First-principles data

Q: What does HSE06 on r2SCAN geometries give for an O atom (bonded to 1 In, 1 Ga and 1 Zn; to 2 In and 1 Zn without the defect; 1.66 Å from the defect) at an O vacancy (charge +2; the missing O was bonded to 1 In, 1 Ga and 1 Zn; nearest metals Ga at 2.1 Å, In at 2.4 Å, Zn at 2.4 Å, Zn at 2.8 Å and In at 3.2 Å) in InGaZnO₄ in a low-density amorphous state at 5.24 g/cm³ (remark: such values missed their lab check; a learned potential made the glass)?
A: The quadrupole coupling C_Q of ¹⁷O is 4.65 MHz.